formula  case  theory  dTS(Sc-N), breaking bond [Å]  magnitude of the imaginary frequency at the transition state in the rigid-slab approximation [cm-1]  net charge on the adsorbate at the saddle point (Bader partitioning) [e]  ΔZPE‡ (forward) [eV]
reaction Sc(N(CH3)2)3* → Sc(N(CH3)2)2* + N(CH3)2* on Al/Sc-terminated Al3Sc(111) precovered with 10.3 Sc per nm²  2.03 nm² cell  rev-vdW-DF2  4.16  24  -1.49  -0.05
reaction Sc(Me-amd)(Cp)* → Sc(Cp)* + Me-amd* on Sc/Si-terminated ScSi(010) (axes c < a < b)  Me-amd: N,N'-dimethylacetamidinate  rev-vdW-DF2  4.10  28  -0.49  0.03